Calculated properties

| formula | symmetry | system | method | surface energy [J/m2] |
|---|---|---|---|---|
| La3NPBi | P21/m | (010) surface, 8.6 Å film | PET-OMat-S (machine-learned potential) | 0.76 |